Computed values

HgZn3TeSe3 in No. 8 by Stillinger-Weber (force field) → bulk elastic modulus 66 GPa
CdHgSSe in No. 160, (11-20) slab, thickness t = 8.5 Å by revPBE+D3(BJ) → theoretical Eg (direct) 1.103 eV